DFT results

Ir (Fm$\bar{3}$m), isolated 0.77 nm thick (100) slab, 4 layers of atoms, upper face decorated with ordered hydrogen adatoms (6.7 nm⁻²), J ∥ [011], T = 300 K; PBEsol + non-self-consistent spin-orbit coupling on rescaled r²SCAN geometries (remark: not checked against measurements); ballistic conductance per width (Fermi level shifted by -0.2 eV) 13.6 G₀/nm; ballistic conductance per width (Fermi level shifted by -0.1 eV) 14.6 G₀/nm; ballistic conductance per width (Fermi level shifted by +0.1 eV) 13.8 G₀/nm; ballistic conductance per width (Fermi level shifted by +0.2 eV) 13.1 G₀/nm